DD-r²SCAN gives N_Si in zinc-blende SiGe [F-43m] (chemically ordered alloy, most stable configuration at every charge state) (remark: the same atoms are lower as another defect; not checked against measurements) a relaxation volume (charge -1, Fermi level at the valence band top) of -17.1 Å³, a relaxation volume (charge -1, Fermi level at the conduction band bottom) of -14.4 Å³, a slope of the formation energy with tensile biaxial strain in the (001) plane (charge -1, Fermi level at the valence band top) of 120 meV/%, a slope of the formation energy with tensile strain under uniaxial stress along [110] (charge -1, Fermi level at the valence band top, minimum over orientations) of -11 meV/% and a slope of the formation energy with tensile strain under uniaxial stress along [110] (charge -1, Fermi level at the valence band top, maximum over orientations) of 127 meV/%.